First-principles data

crystal & space group & system & functional & remark & result \\
\hline
intermetallic TiRhAl$_{5}$ & P4/mmm & substitutional Ir impurity at the Rh site, 1/4 substitution & r2SCAN+SOC & - & density of states within about 0.4 eV of the Fermi level 0.369 states/eV per atom \\
NaCl-type tin(II) selenide & - & substitutional Co impurity at the Sn site, 12.5% Co doping & DFT (r2SCAN) & doubtful: the cell isn't fully relaxed & net spin moment of the cell 2.969 μB; largest spin moment on one atom 2.410 μB \\
intermetallic NiAu$_{5}$ & C2/m & (100) slab, 17.5 Å thick film & DFT (PBEsol) & - & density of states within about 0.2 eV of the Fermi level 0.545 states/eV per atom \\
AsP & P2$_{1}$/m & two-dimensional crystal, layer count 4 & r2SCAN+D4 & - & ionization potential 5.01 eV \\
PbGeTeO$_{6}$ & P312 & (11-20) slab, 5.1 Å thick film & hybrid DFT (HSE06) & - & ionization potential 7.73 eV \\
Sb$_{3}$AsS$_{6}$ & P2$_{1}$/m & - & r2SCAN+D3(BJ) & - & lattice constant a 11.38 Å; lattice constant b 3.758 Å; lattice constant c 11.79 Å \\
intermetallic La$_{2}$Pd$_{2}$Au$_{3}$ & C2/m & (001) slab, 13.4 Å thick film & DFT-LDA & - & density of states within about 0.2 eV of the Fermi level 0.535 states/eV per atom \\
Ti5NbCN5 & P3m1 & neutral C interstitial, 48-atom cell, from the pure elements & PET-MAD-S 1.6 (machine-learned potential) & - & formation energy 7.44 eV \\
Nb$_{2}$Ni$_{3}$Si (niobium nickel silicide) & R-3m & neutral Si-on-Ni antisite, 24 atoms/cell & DFT (r2SCAN) & - & density of states within about 0.4 eV of the Fermi level 1.025 states/eV per atom \\
intermetallic ZrIr$_{6}$Al$_{5}$ & Cmmm & (010) slab, 6.3 Å thick film & DFT (r2SCAN) & - & mean distance to the nearest neighbour 2.621 Å; distance between the film's outermost nuclei 4.407 Å; shortest distance between two atoms 2.584 Å \\
Sr2Pb4O4Br3Cl & P1 & - & rev-vdW-DF2 & - & formation energy -1.80 eV per atom \\
intermetallic MoWRu$_{4}$Ni$_{4}$ & Amm2 & - & MACE-MPA-0 (machine-learned potential) & - & transverse speed of sound in a polycrystal 2.918 km/s; elastic Debye temperature 411.5 K \\
KFeFCl$_{2}$ & P4/mmm & substitutional S impurity at the F site, 1/6 substitution & DFT (PBEsol) & doubtful & calculated widest gap near the Fermi level 0.972 eV \\
hcp barium metal & P6$_{3}$/mmc & - & optB88-vdW & - & density of states within about 0.2 eV of the Fermi level 1.379 states/eV per atom; mean Fermi velocity 2.779 10⁵ m/s \\
ZrCoC (zirconium cobalt carbide) & P-62m & - & DFT (r2SCAN) & - & lattice constant a 6.036 Å; lattice constant c 3.258 Å; density 7.857 g/cm³; mean distance to the nearest neighbour 2.306 Å; shortest distance between two atoms 2.178 Å \\
SrCaCoMoO$_{6}$ & I-4 & - & SevenNet-0 (machine-learned potential) & - & highest zone-centre vibration of the computed cell 734.4 cm⁻¹ \\
intermetallic TaRh$_{2}$Zn & I4/mmm & (100) slab, 10.2 Å thick film & hybrid DFT (HSE06) & - & density of states within about 0.2 eV of the Fermi level 0.521 states/eV per atom \\
intermetallic Mo$_{6}$IrPt & Pm-3 & substitutional Fe impurity at the Ir site, 1/4 substitution & PET-OMat-S (machine-learned potential) & - & substitution energy 0.90 eV \\
NbMoCoAl9 & P312 & Zn substituting for Al (site 3 of 4), 1 in 27 & hybrid DFT (HSE06) & - & density of states within about 0.4 eV of the Fermi level 0.417 states/eV per atom \\
HfIr2Zn & Fm-3m & (110) surface, 4.4 Å film & DFT (r2SCAN) & doubtful & density of states within about 0.2 eV of the Fermi level 0.503 states/eV per atom \\
K$_{2}$Ag$_{2}$TiS$_{4}$ (potassium silver titanium sulfide) & C222 & neutral Ag-on-Ti antisite, 36 atoms/cell & DFT (PBEsol) & doubtful: the moment doesn't fit the electron count, so bands are partly filled on this k-mesh & net spin moment of the cell 2.778 μB; largest spin moment on one atom 0.314 μB \\
Pd2AuSn & P4/mmm & neutral Pd vacancy, 32-atom cell, from the pure elements & DFT (r2SCAN) & - & formation energy 0.81 eV \\
TiMo3C2N2 & P3m1 & neutral Mo vacancy (site 1 of 3), 32-atom cell, from the pure elements & DFT (r2SCAN) & doubtful: the cell isn't fully relaxed & formation energy 5.57 eV \\
hexagonal perovskite Ba$_{5}$Ta$_{4}$O$_{15}$ & - & substitutional Ge impurity at the O site (site 3 of 3), 1/15 substitution & DFT (r2SCAN) & doubtful: the moment doesn't fit the electron count, so bands are partly filled on this k-mesh & net spin moment of the cell 1.5 μB; largest spin moment on one atom 0.573 μB \\
AgSbHF$_{5}$ & I4mm & - & SevenNet-0 (machine-learned potential) & - & volume 19.5 Å³ per atom \\
intermetallic Mg$_{2}$Pd$_{2}$Ga$_{3}$ & - & (001) surface slab, thickness ≈ 12 Å, indices referred to the ordered cell & DFT-LDA & - & work function 4.15 eV \\
L12 CoPt$_{3}$ & - & substitutional Ga impurity at the Pt site, 1/24 substitution & SevenNet-l3i5 (machine-learned potential) & - & substitution energy -0.92 eV \\
Ga$_{4}$Al$_{4}$NP$_{7}$ & Cm & neutral Ga-on-P antisite (site 3 of 7), 32-atom supercell, referenced to the pure elements & DFT (r2SCAN) & doubtful & formation energy 2.67 eV \\
Ba$_{4}$Sr$_{3}$CaTe$_{8}$ (barium strontium calcium telluride) & R-3m & - & r2SCAN+rVV10 & doubtful: it includes the strain energy of another functional's geometry & energy of mixing from BaSrTe2 and BaCaTe2 in the R-3m structure 3.774 meV/atom \\
Nb$_{3}$GaC (niobium gallium carbide) & Cmcm & substitutional Hf impurity at the Nb site (14-fold site), 1/18 substitution & optPBE-vdW & doubtful: it includes the strain energy of another functional's geometry & substitution energy -0.27 eV \\
CrNi7 & Fm-3m & Ag substituting for Ni (next to 12 Ni), 1 in 28 & DFT (r2SCAN) & - & lattice constant a 7.063 Å; mean distance from the doped site to its 12 nearest neighbours 2.568 Å; change in volume per atom 2.037 % \\
K$_{2}$PdS$_{2}$ (potassium palladium sulfide) & Cmc2$_{1}$ & (010) slab, 11.5 Å thick film & HISS+SOC & - & calculated smallest direct gap 2.166 eV \\